* CaPbSn2O6 (P4/mmm, #123): r2SCAN meta-GGA m_e* 0.27 mₑ